Computed values

r²SCAN on r²SCAN+rVV10 geometries predicts that the adsorbed product of the step OH* + aniline → NHPh* + H2O on surface-hydroxylated bixbyite-structured In$_2$O$_3$(111) bearing 3.4 bridge-bonded OH per nm² (0.56 nm⁻² coverage) (remark: the product may have lower forms) has an adsorbate-induced VL shift vs. the surface before adsorption of 0.17 eV. r²SCAN+rVV10 predicts that a reorganized amorphous SiO$_2$ surface with free OH sites after HF adsorption to a coverage of 2.8 nm⁻² (lateral cell area of 1.45 nm²) (remark: a rebuilt layer, which a real surface needn't reach; one patch of a glass that a learned potential made) has an energy of the highest occupied electronic state in the slab's upper half, with the vacuum level at zero of -8.59 eV and a CBM of the slab's upper half vs. vacuum of -2.21 eV. r²SCAN ΔSCF on r²SCAN+rVV10 geometries predicts that a surface Co atom (bonded to 9 Co, and to Cl of the adsorbate; 0.1 Å above the adsorbate-free surface's top heavy atom; one of 6 alike) beside reacted BCl3 (split into BCl (on Co) and 2 × Cl (on Co)) on pristine cobalt (0001) substrate (1.19 nm⁻² coverage) (remark: its lab check passed, but had no case like this; other products may be lower; about the mean of a spin-split line) has a Co 2p3/2 BE shift from the substrate signal of -0.11 eV, a Co 2p3/2 CLS in the initial-state approximation, relative to the substrate peak of -0.14 eV and a ΔBE_final(Co 2p3/2) vs. substrate peak of 0.03 eV. rev-vdW-DF2//r²SCAN+rVV10 gives the reaction 1/2 Br2(g) → Br(surface) on initially bare Ag(100), after adsorbing 0.8 Br per nm² (1.33 nm² cell) (remark: r2SCAN+rVV10 missed its lab check) an integral reaction energy at this coverage, averaged from zero coverage of -1.72 eV. BEEF-vdW on rescaled rev-vdW-DF2 geometries predicts that In substituting for one Ru atom at a depth of 0.7 Å in Ru(10-10) (optimized geometry has In off its nominal site) (remark: the same calculation in rev-vdW-DF2 missed its lab check on pure metals) has a substitutional impurity formation energy (μ_In set by gaseous InH$_3$ minus 3/2 H$_2$, μ_Ru by bulk solid Ru) of -2.77 eV and a seg. energy (ref. like site at depth 4.6 Å, negative favors this site) of -1.83 eV. RPBE ΔSCF on r²SCAN+rVV10 geometries predicts that an F atom (bonded to Al and Ru of the surface) of reacted HF (split into F (on Al and Ru) and H (on Ru)) on clean RuAl(110) surface (1.00 nm⁻² coverage) (remark: not checked against measurements; other products may be lower) has a F 1s core-electron binding energy shift (ΔCEBE) relative to F bound to H in an isolated HF molecule once the adsorbate-free substrate's work function is added of -5.54 eV. r²SCAN on HSE06 geometries predicts that a V$_{\mathrm{O}}$ center in hafnon (HfSiO$_4$) (charge -3, spin 1/2, about Cs symmetry, nucleus: O with 1 Si at 1.77 Å and 2 Hf at 2.09 to 2.20 Å, 3.76 Å from the atom with the most spin) (remark: the state is in doubt; in a test radical the isotropic part was over 25% off the all-electron value) has an isotropic hyperfine interaction with the oxygen-17 nucleus of 1.23 MHz and an anisotropic part b of the ¹⁷O hyperfine interaction (A∥ = a$_{iso}$ + 2b) of -1.40 MHz. B2GP-PLYP-D3(BJ)//ωB97X-D3(BJ) predicts that the splitting of a free InBrI molecule into neutral InBr and I fragments (remark: not checked against measurements) has a dissociation energy at 0 K of 0.90 eV.